DFT results

ZrB<sub>2</sub> (zirconium diboride) [P6/mmm], diffusion of interstitial In; r2SCAN meta-GGA (remark: not checked against measurements; may not be converged with the cell's size; a lower path may be missing); highest saddle-point energy along the In diffusion path relative to bulk In: 15.44 eV